Computed values

formula  system  functional  remark  log10 of the net turnover frequency in s⁻¹ at 150 °C, neglecting competing reactions  log10 of the net turnover frequency in s⁻¹ at 250 °C, neglecting competing reactions  log10 of the net turnover frequency in s⁻¹ at 350 °C, neglecting competing reactions
amorphous SiO2 with 4.1 OH per nm²  reaction O-H* + Hf(MeCp)2Me(OMe) → O-Hf(MeCp)2Me* + MeOH (Hf(MeCp)2Me(OMe) = methoxo(methyl)bis(methylcyclopentadienyl)hafnium) at a full inhibitor layer of trimethoxy(propyl)silane (bound by Si(nPr)(OMe)3 + H* → SiC5H13O2* + CH4O; 2.8 per nm²), 1.45 nm² cell, gas at 10 Pa  transition-state theory on ωB97M-V//r2SCAN+rVV10  not checked against measurements; from a constrained structure, not a true saddle; one patch of a glass that a learned potential made; the final products' energy is unknown; the slab has a lower form; with estimated vibrations  -43.0  -35.7  -30.8